{"compound": "monoclinic BiMn2I8", "space_group": "C2/m, #12", "method": "r2SCAN+U+rVV10", "magnitude of the Mn quadrupole coupling constant [MHz]": 13.6, "Mn NQR frequency ν_NQR (highest line) [MHz]": 3.60}